At the r2SCAN level, ordered MoSi₀.₅Ge₁.₅ (space group Amm2) shows a volume of 14.6 Å³ per atom.
At the PBEsol level, TaVMo₂Mn₂Ge₂ (space group P4̄m2) ((2,2) superlattice) (remark: doubtful) shows a magnetic moment of 0.44 μB per atom.
According to TASK, Fe3AlSiGe (space group P4/mmm) (1 + 1 superlattice) has a density of states within about 0.4 eV of the Fermi level of 0.574 states/eV per atom.
At the SevenNet-l3i5 (machine-learned potential) level, Mn₂Rh₂Co₂AlGa (space group P4̄m2) ((1,1) superlattice) shows a shear modulus (Hill average) of 38.06 GPa, a Young's modulus (Hill average) of 105.7 GPa, a Poisson's ratio (Hill average) of 0.388, a longitudinal speed of sound in a polycrystal of 4.941 km/s, a transverse speed of sound in a polycrystal of 2.111 km/s and an elastic Debye temperature of 303.0 K.
At the rMS-RPBEl level, intermetallic Ru₂CuAl₃ (space group Cmmm) (remark: doubtful: it includes the strain energy of another functional's geometry) shows a formation energy of -0.65 eV per atom.
At the PBEsol level, Zn₂SiGeP₂Sb₂ (space group P1) ((2,2) superlattice) shows a theoretical band gap of 0.65 eV.
At the PBEsol+DMFT level, ZrTiCo4 (space group F-43m) shows a largest lasting moment of a d shell in the paramagnet of 0.227 μB, a largest instantaneous moment of a d shell of 1.634 μB and a mass enhancement of the quasiparticles of 1.394.
At the LDA level, Nb2CoIrSi2 (space group P-4m2) (1 + 1 superlattice) shows a volume of 15.4 Å³ per atom.
According to r2SCAN, ZrNbMo₂SiGe (space group Pm) ((1,1) superlattice) has a density of states within about 0.4 eV of the Fermi level of 0.572 states/eV per atom.
According to PBEsol, YNiPtB2C (space group Cmmm) (2 + 2 superlattice) has a formation energy of -0.60 eV per atom.
According to PBEsol, intermetallic LaYCd₆ (space group P4/mmm) ((1,1) superlattice) has an elastic Debye temperature of 204.6 K.
According to LDA, a free-standing 2D crystal of cadmium bromide (2L, parallel orientation, Br eclipsing Br) has an electron affinity of 4.22 eV.
According to MACE-MPA-0 (machine-learned potential), CoZnGe (space group Amm2) has a bulk modulus of 132 GPa.
According to MACE-MPA-0 (machine-learned potential), Ag₂ZnCdInGa (space group Pm) ((1,1) superlattice) (remark: doubtful: it relaxed to a cell whose proportions differ from the given one's by over 8%) has a volume of 19.6 Å³ per atom.
At the MACE-MPA-0 (machine-learned potential) level, Sc6In2CN (space group P4/mmm) (1 + 1 superlattice) shows a volume of 18.3 Å³ per atom.
At the r2SCAN level, indium bismuth vanadium oxide (InBiV₂O₈) (space group P2/c) ((2,2) superlattice) shows a density of 6.470 g/cm³, a mean distance to the nearest neighbour of 1.826 Å, a lattice constant a of 5.066 Å, a lattice constant b of 11.24 Å, a lattice constant c of 4.990 Å and a β of the conventional cell of 90.56 °.
At the mBJ level, AgCuAl₂Se₂Te₂ (space group C2) (remark: doubtful) shows a hole mass (harmonic mean over directions) of 0.582 m_e.
According to PBEsol, ordered ZrTe₀.₅Se₀.₅ (space group P2₁/c) ((2,2) superlattice) has a formation energy of -1.15 eV per atom.
According to r2SCAN, antiperovskite Sr₃SnO has a volume of 27.3 Å³ per atom.
At the HSE06 level, hafnium nickel silicide (HfNi₂Si₂) (space group I4/mmm) (remark: doubtful: it includes the strain energy of another functional's geometry) shows a formation energy of -0.81 eV per atom.
At the PBEsol level, intermetallic YRhIn₂ (space group Cmcm) shows a density of states within about 0.4 eV of the Fermi level of 0.547 states/eV per atom.
At the SevenNet-l3i5 (machine-learned potential) level, lanthanum lutetium potassium fluoride (LaLuK₂F₈) (space group P4/mmm) ((1,1) superlattice) shows a bulk modulus of 60 GPa.
At the HSE06 level, a free-standing 2D crystal of MnSeTe (bilayer, 180° twist, Se on top of Se) shows a theoretical band gap of 0.00 eV.
At the HSE06 level, HfZrCu₂SnSiP₂ (space group P4̄m2) ((2,2) superlattice) shows a formation energy of -0.64 eV per atom.